ordered TiP₀.₂₅Sb₀.₇₅ (#65)
functional: HSE06
electronic density of states near the Fermi level (within about 0.2 eV): 0.365 states/eV per atom